First-principles data

Within r2SCAN, a Hf self-interstitial in monoclinic hafnium dioxide (space group P2$_1$/c) (total magnetization (μB): 1 for q = +3, 0 for q = +2) (remark: the host also self-traps holes; such barriers missed their lab check, and real ones can be far lower) is found to have a classical barrier to hole trapping by the defect in charge state +2, from configuration-coordinate curves of 2.07 eV and a Marcus hole-capture barrier, q = +2 of 1.90 eV. Sb on Si's site in β-Si3N4 (space group P63/m) (net spin 0 μB at charge -1 and 1 μB at charge -2) was studied in DD-r²SCAN (remark: it has rearranged away from the named sites; such barriers missed their lab check, and real ones can be far lower), where its classical electron capture barrier at charge -1 from the configuration coordinate diagram equals 0.02 eV and its Marcus activation energy for electron capture by the defect in charge state -1 equals 0.01 eV. A S substitutional on O in indium gallium zinc oxide (space group P2/m) (cation-ordered structure, O site coordinated by 1 Ga + 3 In, average distance 2.15 Å, total magnetic moment 0 μB for q = +6 and 1 μB for q = +5, metastable configuration for q = +6) was studied in HISS (remark: it has rearranged away from the named sites; the same atoms are lower as another defect; one charge is never the lowest (negative U); an unsure charge correction; the carrier changes its orbital on the way; such barriers missed their lab check, and real ones can be far lower), where its classical barrier to hole trapping by the defect in charge state +5, from configuration-coordinate curves equals 0.03 eV. A complex of interstitial H and an As substitutional on Si in alpha-quartz silicon dioxide (space group P3$_2$21) (total magnetization (μB): 1 for q = +1, 0 for q = 0, metastable minimum for q = +1) was studied in r2SCAN (remark: it has rearranged away from the named sites; one charge is never the lowest (negative U); from an extrapolated curve; such barriers missed their lab check, and real ones can be far lower), where its classical barrier to hole trapping by the defect in charge state 0, from configuration-coordinate curves equals 0.07 eV and its Marcus hole-capture barrier, q = 0 equals 0.08 eV. A Pt substitutional on Ga in wurtzite gallium(III) nitride (total magnetization (μB): 1 for q = +2, 2 for q = +1) was studied in HISS (remark: such barriers missed their lab check, and real ones can be far lower), where its classical barrier to hole trapping by the defect in charge state +1, from configuration-coordinate curves equals 0.00 eV and its Marcus hole-capture barrier, q = +1 equals 0.00 eV. Within HISS, an Ir substitutional on Si in 4H-carborundum (Si_h site, net magnetic moment 1 μB when the charge is 0 and 2 μB when it is -1) (remark: from an extrapolated curve; such barriers missed their lab check, and real ones can be far lower) is found to have a classical electron capture barrier at charge 0 from the configuration coordinate diagram of 0.45 eV. Within HISS, interstitial Rh in alpha-aluminium oxide (total magnetization (μB): 0 for q = -1, 1 for q = -2) (remark: the same atoms are lower as another defect; from an extrapolated curve; such barriers missed their lab check, and real ones can be far lower) is found to have a classical electron capture barrier at charge -1 from the configuration coordinate diagram of 0.11 eV and a Marcus activation energy for electron capture by the defect in charge state -1 of 0.11 eV. Interstitial F in zinc-blende Si$_{0.5}$Ge$_{0.5}$ (atomically ordered alloy, net magnetization 0 μB/cell (q = +1), 1 μB/cell (q = 0)) was studied in r2SCAN (remark: the same atoms are lower as another defect; one charge is never the lowest (negative U); such barriers missed their lab check, and real ones can be far lower), where its classical barrier to hole trapping by the defect in charge state 0, from configuration-coordinate curves equals 0.09 eV. A vacancy of Ga in β-Ga2O3 (space group C2/m) (on the Ga site with 4 O neighbours at a mean 1.84 Å, net spin 2 μB at charge +1 and 1 μB at charge 0) was studied in HISS (remark: the same atoms are lower as another defect; one charge is never the lowest (negative U); from an extrapolated curve; such barriers missed their lab check, and real ones can be far lower), where its classical electron capture barrier at charge +1 from the configuration coordinate diagram equals 0.50 eV. An Al substitutional on In in bixbyite indium sesquioxide (space group Ia-3) (6-fold O-coordinated In site, mean distance 2.19 Å, total magnetic moment 1 μB for q = +1 and 0 μB for q = 0, metastable configuration for q = 0) was studied in DD-r²SCAN (remark: such barriers missed their lab check, and real ones can be far lower), where its classical electron capture barrier at charge +1 from the configuration coordinate diagram equals 0.13 eV. Within HISS, a complex of Sb on a lattice site and Au on a lattice site in elemental silicon-I (total magnetization (μB): 2 for q = 0, 1 for q = -1) (remark: the spin is unsure; from an extrapolated curve; such barriers missed their lab check, and real ones can be far lower) is found to have a classical electron capture barrier at charge 0 from the configuration coordinate diagram of 0.15 eV and a classical barrier to hole trapping by the defect in charge state -1, from configuration-coordinate curves of 0.80 eV. A Mo substitutional on Zr in monoclinic zirconium oxide (space group P2$_1$/c) (total magnetization (μB): 0 for q = +2, 1 for q = +1) was studied in DD-r²SCAN (remark: the host also self-traps holes; such barriers missed their lab check, and real ones can be far lower), where its classical barrier to hole trapping by the defect in charge state +1, from configuration-coordinate curves equals 0.68 eV and its Marcus hole-capture barrier, q = +1 equals 0.50 eV. Within r2SCAN, a Si substitutional on N in wurtzite aluminium nitride (space group P6$_3$mc) (total magnetization (μB): 1 for q = 0, 0 for q = -1) (remark: from an extrapolated curve; such barriers missed their lab check, and real ones can be far lower) is found to have a classical barrier to hole trapping by the defect in charge state -1, from configuration-coordinate curves of 1.32 eV.